{"compound": "ScIn6GaN8", "space_group": "C2/m", "method": "HSE06", "theoretical max. energy gap near EF [eV]": 1.305, "theoretical energy gap between occupied and unoccupied states [eV]": 1.305}
{"compound": "double perovskite Ba2MgUO6", "system": "H substitutional on O (H(O)), substituted fraction x = 1/18", "method": "GGA-PBEsol", "ΔE_sub [eV]": 4.2}
{"compound": "Nb4Mo3Cr(110) surface", "space_group": "P4/mmm", "system": "film thickness 9.0 Å", "method": "HSE06", "theoretical energy band gap [eV]": 0.0}
{"compound": "YGe(100) surface", "space_group": "Pnma", "system": "film thickness 15.8 Å", "method": "LDA", "remark": "doubtful: it includes the strain energy of another functional's geometry", "specific surface energy [J/m^2]": 1.8}
{"compound": "Hf3ZrCN2", "space_group": "R3m", "method": "HSE06", "remark": "doubtful: it includes the strain energy of another functional's geometry", "E_form [eV per atom]": -1.3}
{"compound": "Ti5Mn4Fe", "space_group": "P4/mmm", "method": "r²SCAN", "remark": "doubtful", "density of states within about 0.4 eV of the Fermi energy [states/eV per atom]": 0.901, "electron spin polarization in an energy window around EF [%]": -55.81, "largest local magnetic moment (spin contribution) [μB]": 2.231}
{"compound": "IrRh3", "space_group": "I4/mmm", "system": "(100) surface, 5.7 Å film", "method": "r²SCAN", "specific surface energy [J/m^2]": 2.8}
{"compound": "KPbF2Br(110) surface", "space_group": "Cmcm", "system": "film thickness 10.8 Å", "method": "LDA", "theoretical energy band gap [eV]": 3.8}
{"compound": "SrBiO2Cl(010) surface", "space_group": "P21/m", "system": "film thickness 4.2 Å", "method": "TM", "CBM depth below vacuum [eV]": 2.6}
{"compound": "Pt4Cu5Ge", "space_group": "P-1", "method": "PET-OMat-S (machine-learned potential)", "lowest zone-centre optic mode frequency (negative when imaginary) [cm⁻¹]": 67.34}
{"compound": "In4AlP2Sb3(100) surface", "space_group": "C2", "system": "film thickness 9.7 Å", "method": "HSE06", "theoretical energy band gap [eV]": 1.4}
{"compound": "TiHf2S6", "space_group": "P-31m", "system": "nanosheet, 1-layer-thick film", "method": "rev-vdW-DF2", "CBM depth below vacuum [eV]": 5.7}
{"compound": "WMoSe2Te2", "space_group": "P-3m1", "system": "As substitutional on Te (As(Te)) (site 2 of 2), substituted fraction x = 1/16", "method": "MACE-MPA-0+D3(BJ) (machine-learned potential)", "ΔE_sub [eV]": 0.2}
{"compound": "AlB2NSb2", "space_group": "Cm", "method": "LDA", "theoretical energy band gap [eV]": 0.0}
{"compound": "Sc4Au2AgGa", "space_group": "R-3m", "system": "neutral vacancy on the Ag sublattice (V(Ag)), supercell size: 32 atoms, reference: pure elements", "method": "PET-MAD-S 1.6 (machine-learned potential)", "defect formation energy [eV]": 0.9}
{"compound": "PtSiS", "system": "(100) film, about 9 Å thick, with O for the outermost S", "method": "N12-SX", "ionization potential [eV]": 5.4}
{"compound": "BaSrTl2I6", "space_group": "R3", "method": "vdW-DF-cx", "remark": "doubtful: it includes the strain energy of another functional's geometry", "E_form [eV per atom]": -1.5}
{"compound": "Ta5Al3C", "space_group": "P-31m", "system": "Zn substituting for Al, 1 in 18", "method": "HSE06", "ΔE_sub [eV]": 0.8}
{"compound": "LiRhSe2(10-10) surface", "space_group": "P-3m1", "system": "film thickness 6.5 Å", "method": "AM05", "ionization potential [eV]": 5.2}
{"compound": "CsSnF2Br", "space_group": "Cm", "method": "HSE12s", "remark": "doubtful", "electron effective mass [m_0]": 0.57}
{"compound": "3R-YCuO2", "system": "Ta substitutional on Y (Ta(Y)), substituted fraction x = 1/7", "method": "SCAN", "remark": "doubtful: it includes the strain energy of another functional's geometry", "ΔE_sub [eV]": 5.5}
{"compound": "MgCuP", "space_group": "F-43m", "method": "GGA-PBEsol", "bulk modulus K [GPa]": 88}
{"compound": "Zr3GeO8", "space_group": "I-42m", "system": "P substituting for Ge, 1 in 4", "method": "GAM", "net spin magnetic moment per cell [μB]": 0.999, "largest local magnetic moment (spin contribution) [μB]": 0.318}
{"compound": "Hg4MgSe4Te", "space_group": "Imm2", "method": "r²SCAN", "volume per atom [Å^3/atom]": 30}
{"compound": "Mg2Hg2PbGe3As8", "space_group": "C2", "method": "r²SCAN", "E_form [eV per atom]": -0.2}
{"compound": "Sn2STe(010) surface", "space_group": "Pmc21", "system": "film thickness 9.2 Å", "method": "r²SCAN", "remark": "doubtful: the cells may differ in a second way, such as a distortion that only some of them made, so their differences needn't come from the stated change", "specific surface energy [J/m^2]": 0.2}
{"compound": "Ba8Sr2Ca", "space_group": "P-1", "method": "HSE06", "density of states within about 0.4 eV of the Fermi energy [states/eV per atom]": 1.254}
{"compound": "double perovskite Cs2AgAuCl6(100) surface", "space_group": "I4/mmm", "system": "film thickness 3.6 Å", "method": "HISS+SOC", "theoretical direct band gap [eV]": 3.211}
{"compound": "La2TiRh4Si3", "space_group": "C222", "method": "SOGGA", "density of states within about 0.4 eV of the Fermi energy [states/eV per atom]": 0.695}
{"compound": "Pb2ZrNbO6", "space_group": "R3m", "method": "HSE12s", "density of states within about 0.4 eV of the Fermi energy [states/eV per atom]": 0.347}
{"compound": "K2TaBr4I2", "space_group": "I4/mmm", "method": "GGA-PBEsol", "E_form [eV per atom]": -1.3}
{"compound": "CsFeGaF6(11-20) surface", "space_group": "P312", "system": "film thickness 5.4 Å", "method": "r2SCAN+rVV10", "remark": "doubtful: the result may have an error that comes from the set-up or the analysis", "largest local magnetic moment (spin contribution) [μB]": 3.398}